r²SCAN gives the (101) surface plane of MgPd5Sb [P4/mmm] a surface energy of 1.40 J/m2.
r²SCAN gives the (20-21) surface plane of SrMg2As2 [P-3m1] a surface energy of 0.75 J/m2.
r²SCAN gives the (11-21) surface plane of Nb2Fe3Al [P63/mmc] a surface energy of 2.59 J/m2.
r²SCAN gives the (210) surface plane of ordered Ge0.5Si0.5S2 [I222] a surface energy of 0.04 J/m2.